Computed values

We ran r2SCAN+rVV10 on ZnSnN2 [P-4m2] and found that its ΔH$_{f}$ is -0.14 eV atom⁻¹. We ran DFT-r2SCAN on tetragonal PdLa$_{8}$Ge$_{5}$ [I$\bar{4}$] and found that its ΔH$_{f}$ is -0.90 eV atom⁻¹. When orthorhombic rubidium silicate [Cmce] is calculated with DFT-HSE06, the ΔH$_{f}$ is -2.34 eV atom⁻¹. As measured, Rb2SiO3 (phase not stated) has a formation enthalpy of -366.38 kcal/mol (298 K). We ran DFT-HSE06 on monoclinic Cu$_{2}$SiS$_{3}$ [C2] and found that its ΔH$_{f}$ is -0.54 eV atom⁻¹.